DFT-LDA run on (110)-oriented Ru₃Pt₅ surface [P4/mmm], thickness t = 7.7 Å (remark: doubtful: it includes the strain energy of another functional's geometry) finished: surface energy = 3.02 J/m2
WC run on (010)-oriented La₆CO₅ surface [C2/m], thickness t = 5.5 Å (remark: doubtful: it includes the strain energy of another functional's geometry) finished: surface energy = 1.45 J/m2
r2SCAN meta-GGA run on HfGeS [P4/nmm], (100) surface, 3.6 Å film (remark: doubtful: it includes the strain energy of another functional's geometry) finished: surface energy = 0.83 J/m2
DFT (PBEsol) run on (112̄0)-oriented TaNb₂VC₂ surface [P3m1], thickness t = 9.2 Å finished: surface energy = 3.39 J/m2
r2SCAN meta-GGA run on Ti2NbPt3 [Imma], (001) surface, 5.9 Å film finished: surface energy = 2.39 J/m2
PET-OMat-S (machine-learned potential) run on Ni3In [Pm-3m], (311) surface, 6.7 Å film finished: surface energy = 1.63 J/m2
PET-MAD-S 1.6 (machine-learned potential) run on (110)-oriented WPd₅Cu₄ surface [P4/mmm], thickness t = 7.9 Å finished: surface energy = 1.92 J/m2
MACE-MPA-0 (machine-learned potential) run on (101̄1)-oriented Zr₁₀Ga₆N surface [P3̄1m], thickness t = 8.7 Å finished: surface energy = 1.70 J/m2
HSE06 hybrid DFT run on (101)-oriented NiAuSn₄ surface [P4/mmm], thickness t = 7.4 Å (remark: doubtful: it includes the strain energy of another functional's geometry) finished: surface energy = 0.43 J/m2
vdW-DF2 run on (101̄0)-oriented Li₂IrSi₃ surface [P6₃/mmc], thickness t = 8.6 Å (remark: doubtful: it includes the strain energy of another functional's geometry) finished: surface energy = 0.75 J/m2
mBEEF run on (112̄0)-oriented CsRbCd₂P₂ surface [P3̄m1], thickness t = 11.0 Å (remark: doubtful: it includes the strain energy of another functional's geometry) finished: surface energy = 0.38 J/m2
HSE06 hybrid DFT run on AlB2-type BaGa2 [P6/mmm], (11-20) surface, 13.1 Å film (remark: doubtful: it includes the strain energy of another functional's geometry) finished: surface energy = 0.88 J/m2
HSE06 hybrid DFT run on (110)-oriented Au₇Ag₂In₂ surface [C2/m], thickness t = 6.2 Å (remark: doubtful: it includes the strain energy of another functional's geometry) finished: surface energy = 0.82 J/m2
r2SCAN meta-GGA run on Nb3WMo2 [Imma], (001) surface, 13.6 Å film finished: surface energy = 2.86 J/m2
HISS run on (110)-oriented Sc₂ZrPd surface [P4/mmm], thickness t = 9.3 Å (remark: doubtful: it includes the strain energy of another functional's geometry) finished: surface energy = 1.27 J/m2
r2SCAN meta-GGA run on (112̄0)-oriented CdIn₄P₄Se surface [R3m], thickness t = 4.2 Å finished: surface energy = 0.52 J/m2
DFT-LDA run on HgZn4STe4 [R3m], (11-20) surface, 4.3 Å film (remark: doubtful: it includes the strain energy of another functional's geometry) finished: surface energy = 0.33 J/m2
PET-OMat-S+D3(BJ) (machine-learned potential) run on SrGaAlSe4 [P4/nbm], (101) surface, 9.6 Å film finished: surface energy = 0.72 J/m2
r2SCAN meta-GGA run on (112̄0)-oriented Al₂C surface [P6₃/mmc], thickness t = 9.3 Å finished: surface energy = 1.74 J/m2
BEEF-vdW run on (001)-oriented KNaRu₂O₆ surface [C2/c], thickness t = 13.7 Å (remark: not the ground state; doubtful: it includes the strain energy of another functional's geometry) finished: surface energy = 0.32 J/m2
MACE-MPA-0 (machine-learned potential) run on (110)-oriented Ti₂TaNbC₄ surface [P4mm], thickness t = 6.6 Å finished: surface energy = 2.04 J/m2
r2SCAN meta-GGA run on (110)-oriented BeSiSb₂ surface [I4̄2d], thickness t = 8.2 Å finished: surface energy = 0.82 J/m2
DFT (PBEsol) run on (101̄1)-oriented Sc₂Te₃ surface [R3̄c], thickness t = 8.9 Å finished: surface energy = 0.75 J/m2
WC run on (101)-oriented NaAlH₄ surface [I4₁/a], thickness t = 13.5 Å (remark: doubtful: it includes the strain energy of another functional's geometry) finished: surface energy = 0.26 J/m2
r²SCAN+D3(BJ)-ATM+SOC run on CsHg2InSe4 [I222], (010) surface, 12.6 Å film (remark: doubtful: it includes the strain energy of another functional's geometry) finished: surface energy = 0.19 J/m2
PET-MAD-S 1.6+D3(BJ) (machine-learned potential) run on (010)-oriented K₂Sn₃Te₅ surface [C2/m], thickness t = 9.0 Å finished: surface energy = 0.34 J/m2
optB88-vdW run on (110)-oriented HfZr₂TiN₄ surface [P4mm], thickness t = 9.0 Å (remark: doubtful: it includes the strain energy of another functional's geometry) finished: surface energy = 1.75 J/m2
HISS run on (100)-oriented ScCuSSe surface [C2/m], thickness t = 12.4 Å (remark: doubtful: it includes the strain energy of another functional's geometry) finished: surface energy = 0.35 J/m2
HSE06 hybrid DFT run on RhAuGa3 [C2/m], (110) surface, 13.1 Å film (remark: doubtful: it includes the strain energy of another functional's geometry) finished: surface energy = 0.84 J/m2
HSE06 hybrid DFT run on Sc4Bi2O [I4/mmm], (100) surface, 4.3 Å film (remark: doubtful: it includes the strain energy of another functional's geometry) finished: surface energy = 0.89 J/m2
GAM run on (110)-oriented RhAu₂Zn₃ surface [P4/mmm], thickness t = 8.6 Å (remark: doubtful: it includes the strain energy of another functional's geometry) finished: surface energy = 1.06 J/m2
r2SCAN meta-GGA run on ZrNbRuC [P-6m2], (11-20) surface, 6.2 Å film finished: surface energy = 2.22 J/m2